Pd2GeSi (P4mm), Pt substituting for Pd (10-fold site), 1 in 16 | AM05 | electronic DOS in a window of about ±0.4 eV centered on the Fermi energy: 0.278 states/eV per atom
YPt3P (I4mm), neutral Y-on-Pt antisite (12-fold site), 25-atom cell | DFT-PBEsol | electronic DOS in a window of about ±0.4 eV centered on the Fermi energy: 0.415 states/eV per atom
Mg₂Ga₅ (I4/mmm) | DFT (LDA) | electronic DOS in a window of about ±0.4 eV centered on the Fermi energy: 0.275 states/eV per atom
Sc8AlIn3Se4 (R-3m) | DFT-PBEsol | electronic DOS in a window of about ±0.4 eV centered on the Fermi energy: 0.499 states/eV per atom
BaPtSi₃ (I4mm) | DFT-HSE06 | electronic DOS in a window of about ±0.4 eV centered on the Fermi energy: 0.281 states/eV per atom
La₄Co₂PdAuC₂ (I4/mmm) | DFT-HSE06 | electronic DOS in a window of about ±0.4 eV centered on the Fermi energy: 0.417 states/eV per atom | arithmetic mean of the Voigt and Reuss shear moduli: 39.22 GPa | aggregate Young's modulus Y (VRH): 104.2 GPa | highest zone-center phonon frequency of the computed cell: 736.6 1/cm | polycrystalline Poisson's ratio ν (Hill average): 0.328 | isotropic aggregate V_P: 4.352 km s⁻¹
Zr12Al5InN6 (P-62m) | DFT-r2SCAN | electronic DOS in a window of about ±0.4 eV centered on the Fermi energy: 0.371 states/eV per atom | E_mix (ref. Zr₂InN and Zr₂AlN, both P63/mmc): 3.069 meV/atom
Mg₄NiCu₂ (R3̄m) | DFT-HSE06 | electronic DOS in a window of about ±0.4 eV centered on the Fermi energy: 0.314 states/eV per atom
TbB6 (Pm-3m), La substituting for Tb, 1 in 4 | DFT-HSE06 (remark: doubtful: the cells may be in different spin or electronic states, so their differences needn't come from the stated change) | electronic DOS in a window of about ±0.4 eV centered on the Fermi energy: 0.118 states/eV per atom | spin polarisation in the vicinity of the Fermi level: -8.23 % | net μ_spin per cell: 18.18 μ_B | largest atomic spin magnetic moment: 6.021 μ_B
YAl (Pm3̄m) | DFT-r2SCAN | electronic DOS in a window of about ±0.4 eV centered on the Fermi energy: 0.390 states/eV per atom | arithmetic mean of the Voigt and Reuss shear moduli: 39.28 GPa | aggregate Young's modulus Y (VRH): 98.41 GPa | stiffness matrix element C11: 87.20 GPa | stiffness matrix element C12: 55.84 GPa | stiffness matrix element C44: 71.36 GPa
La2Au4CuGa3 (P-4m2) | DFT-HSE06 | electronic DOS in a window of about ±0.4 eV centered on the Fermi energy: 0.452 states/eV per atom
AgPtCuAl5 (Cmcm) | DFT-r2SCAN | electronic DOS in a window of about ±0.4 eV centered on the Fermi energy: 0.348 states/eV per atom | E_mix (ref. Ag₂CuAl₅ and Pt₂CuAl₅, both Cmmm): 6.169 meV/atom
Sc₃Co₂In₄ (P6̄) | rVV10 | electronic DOS in a window of about ±0.4 eV centered on the Fermi energy: 0.632 states/eV per atom | spin polarisation in the vicinity of the Fermi level: -12.04 % | largest atomic spin magnetic moment: 0.594 μ_B
Ti₃NbMn₄ (Pmmm), Cd replacing Mn (next to 4 Nb and 4 Ti), doped with 12.5% cadmium | DFT-PBEsol | electronic DOS in a window of about ±0.4 eV centered on the Fermi energy: 0.947 states/eV per atom | spin polarisation in the vicinity of the Fermi level: -10.59 % | largest atomic spin magnetic moment: 0.313 μ_B
Sr₅RhAg₂ (P1̄), Au replacing Rh, on 1 of 4 sublattice sites | DFT-r2SCAN | electronic DOS in a window of about ±0.4 eV centered on the Fermi energy: 0.607 states/eV per atom
Mo₃Ni (Pm3̄n) | optB88-vdW | electronic DOS in a window of about ±0.4 eV centered on the Fermi energy: 1.089 states/eV per atom
Fe₅Co (P4/mmm), neutral antisite Fe on the Co sublattice, 24-atom supercell | DFT-r2SCAN | electronic DOS in a window of about ±0.4 eV centered on the Fermi energy: 0.569 states/eV per atom | spin polarisation in the vicinity of the Fermi level: -33.17 % | net μ_spin per cell: 59.54 μ_B | largest atomic spin magnetic moment: 2.794 μ_B
Pd₁₂GaSb₃ (P4/mmm) | N12 | electronic DOS in a window of about ±0.4 eV centered on the Fermi energy: 0.475 states/eV per atom
Ti₈C₃N₂ (C2/m), Bi replacing Ti (next to 3 C and 1 N), on 1 of 16 sublattice sites | HISS | electronic DOS in a window of about ±0.4 eV centered on the Fermi energy: 0.374 states/eV per atom
CdI2-type vanadium(IV) telluride, Sb replacing vanadium, on 1 of 9 sublattice sites | rVV10 | electronic DOS in a window of about ±0.4 eV centered on the Fermi energy: 0.783 states/eV per atom | spin polarisation in the vicinity of the Fermi level: 48.01 % | net μ_spin per cell: 10.82 μ_B | largest atomic spin magnetic moment: 1.505 μ_B
FeIr₃AgRh₁₁ (P4/mmm) | DFT-HSE06 | electronic DOS in a window of about ±0.4 eV centered on the Fermi energy: 0.786 states/eV per atom | spin polarisation in the vicinity of the Fermi level: -1.88 % | largest atomic spin magnetic moment: 3.685 μ_B
CaYZn₁₀ (Pmmm) | DFT-r2SCAN | electronic DOS in a window of about ±0.4 eV centered on the Fermi energy: 0.296 states/eV per atom
LiTcF₆ (Fm3̄m), neutral antisite Li on the Tc sublattice, 32-atom supercell | r2SCAN+D3(BJ)-ATM (remark: doubtful: the average over energy may be far from the value at the Fermi level itself, and can even change the other way) | electronic DOS in a window of about ±0.4 eV centered on the Fermi energy: 1.162 states/eV per atom
TiMoNi₄Si₉ (Cm), Co replacing Ni (site 4 of 4), on 1 of 12 sublattice sites | DFT (LDA) | electronic DOS in a window of about ±0.4 eV centered on the Fermi energy: 0.422 states/eV per atom